DFT results

hydroxylated (101) face of α-cristobalite SiO₂ with 4.9 OH nm⁻² present as single silanols, band of the O-H stretch of hydrogen-bonded OH bonded to Hf and Si (one mode per cell) at the reacting site after the step Hf-O-H* + InMe3 → Hf-O-InMe2* + CH4 (earlier: HfCl4 binds at O-H and loses Cl as HCl, then H2O replaces the grafted group's Cl with OH, releasing HCl (three times)), 1.6 nm² per periodic cell; r2SCAN+rVV10 (remark: the product may have lower forms); ⟨d⟩ of the stretching bonds 0.973 Å; Cartesian IFC between the bonded atoms in the bond direction 44.2 eV/Å²; H-bond length d(H···O) 2.06 Å
amorphous InGaZnO₄ surface with 6.9 OH groups per nm², band of the antisymmetric W-O stretch of O bonded to Ga and W (mixed with the Ga-O stretch of O bonded to Ga and W; one mode per cell) at the reacting site after the step O-H* + O-WF5* → (O)2WF4* + HF (earlier: WF6 binds at O-H and loses F as HF), 1.2 nm² per periodic cell; rev-vdW-DF2 (remark: one small patch, and a learned potential made the glass; the product may have lower forms); ⟨d⟩ of the stretching bonds 1.827 Å
adsorbate-free Rh(111), band of the C-C stretch of CH bonded to two C and Rh (mixed with the bend of CH bonded to two C and Rh; the higher in wavenumber of 2 such; 2 modes per cell) at the reacting site before the step C5H5* + H* → CpH (earlier: CpH dissociates at a bond to H), 1.0 nm² per periodic cell; PBEsol; ⟨d⟩ of the stretching bonds 1.462 Å
2×2 adatom structure of clean Si(111), band of the Si-H stretch of SiH bonded to two Cl and Si (one mode per cell) at the reacting site after the step SiH2Cl2(g) → SiHCl2* + H* (at an adatom and the nearest rest atom (bare Si and bare Si)), 1.5 nm² per periodic cell; rev-vdW-DF2 (remark: the product may have lower forms); ⟨d⟩ of the stretching bonds 1.492 Å
hydroxylated (-111) face of monoclinic-phase HfO₂ with singly coordinated OH at 2.3 nm⁻² and bridging OH at 2.3 nm⁻², band of the Zr-O stretch of OH bonded to Hf and Zr (mixed with the bend of OH bonded to Hf and Zr; one mode per cell) at the reacting site after the step O-H* + ZrCl4 → O-ZrCl3* + HCl, 1.3 nm² per periodic cell; r2SCAN+rVV10 (remark: the product may have lower forms); ⟨d⟩ of the stretching bonds 2.071 Å; Cartesian IFC between the bonded atoms in the bond direction 10.0 eV/Å²
β-Si₃N₄(0001) with NH₂ and NH coverages of 6.0 and 6.0 nm⁻², band of the Si-N stretch of NH2 bonded to Si (one mode per cell) at the reacting site before the step N-Hf(NH2)(NMe2)2* + NH3 → N-Hf(NH2)2(NMe2)* + HNMe2 (earlier: Hf(NMe2)4 binds at N-H and loses NMe2 as HNMe2, then NH3 replaces the grafted group's NMe2 with NH2, releasing HNMe2), 1.5 nm² per periodic cell; PBEsol; ⟨d⟩ of the stretching bonds 1.713 Å
Ru(0001), with a quarter layer of O in hcp hollows (2×2), band of the C-C stretch of CH bonded to two C and Pt (mixed with the bend of CH bonded to two C and Pt; the 3rd highest in wavenumber of 4 such; one mode per cell) at the reacting site after the step Pt(MeCp)Me3 → C9H15Pt* + H* (Pt(MeCp)Me3 dissociates at a C-H bond of the ring's methyl), 1.0 nm² cell; rev-vdW-DF2 (remark: the product may have lower forms); ⟨d⟩ of the stretching bonds 1.460 Å
bare Mo(110), band of the antisymmetric C-H stretch of CH3 bonded to N (2 modes per cell) at the reacting site after the step NMe2* → NMe* + CH3* (earlier: NMe2 is adsorbed alone), 1.1 nm² cell; rev-vdW-DF2 (remark: the product may have lower forms); ⟨d⟩ of the stretching bonds 1.105 Å